Calculated properties

| crystal | space group | system | method | remark | result |
|---|---|---|---|---|---|
| ZnCdRh₄O₈ | F4̄3m | keeping the MgZnRh₄O₈ lattice | DFT-PBE | - | average nearest-neighbor distance 2.029 angstrom; average distance from the Cd site to its 4 nearest neighbors 2.124 angstrom |
| VWN₂ | Amm2 | ε = +3% along [001], all other strain components zero | DFT-PBEsol | - | average nearest-neighbor distance 2.123 angstrom; shortest N nearest-neighbour distance 2.114 angstrom; distance from nitrogen to the furthest atom in its first coordination sphere 2.172 angstrom |
| MgSn₂O₃ | Cmc2₁ | keeping the MgZn₂O₃ lattice | DFT-PBEsol | - | average nearest-neighbor distance 2.014 angstrom; average distance from the Sn site to its 4 nearest neighbors 2.217 angstrom |
| titanium(IV) telluride | - | 2D sheet | DFT-PBEsol | - | average nearest-neighbor distance 2.746 angstrom; z_max − z_min of the atomic positions 3.498 angstrom; lattice constant a 3.666 angstrom; average distance from the Te site to its 3 nearest neighbors 2.746 angstrom |
| Cu₂AuSn | Fm3̄m | - | DFT (r2SCAN) | doubtful | average nearest-neighbor distance 2.734 angstrom; lattice constant a 6.314 angstrom; average distance from the Au site to its 8 nearest neighbors 2.734 angstrom |
| BaSrHf₂O₆ | Amm2 | keeping the BaSrRu₂O₆ lattice | DFT-PBEsol | - | average nearest-neighbor distance 2.125 angstrom; average distance from the Hf site to its 6 nearest neighbors 2.060 angstrom |
| tetragonal indium(II) telluride | - | +4.5% shear deformation between [001] and [100] | DFT (r2SCAN) | - | average nearest-neighbor distance 3.011 angstrom; shortest In nearest-neighbour distance 2.828 angstrom; distance from indium to the furthest atom in its first coordination sphere 3.726 angstrom |
| SnGe₅Si₂ | R3m | +1.5% equibiaxial strain in (0001), other strain components zero | DFT-PBE | - | average nearest-neighbor distance 2.501 angstrom; shortest Sn nearest-neighbour distance 2.608 angstrom; distance from tin to the furthest atom in its first coordination sphere 2.633 angstrom |
| BST 50/50 | P4/mmm | ε = +3% along [001], all other strain components zero | DFT-PBEsol | - | average nearest-neighbor distance 2.145 angstrom; shortest Ba nearest-neighbour distance 2.787 angstrom; distance from barium to the furthest atom in its first coordination sphere 2.879 angstrom |
| MgB2CGe | Pmn21 | on the lattice of CdB2CGe | DFT-PBEsol | - | average nearest-neighbor distance 1.976 angstrom; average distance from the Mg site to its 9 nearest neighbors 2.530 angstrom |
| EuMg₂Sb₂ | P3̄m1 | keeping the CaMg₂Sb₂ lattice | DFT-PBE | - | average nearest-neighbor distance 2.945 angstrom; average distance from the Eu site to its 6 nearest neighbors 3.295 angstrom |
| HfNi2Sb | P63/mmc | +3% biaxial strain in the (11-20) plane, other dimensions held | DFT-PBE | - | average nearest-neighbor distance 2.626 angstrom; shortest Hf nearest-neighbour distance 2.767 angstrom; distance from hafnium to the furthest atom in its first coordination sphere 3.311 angstrom |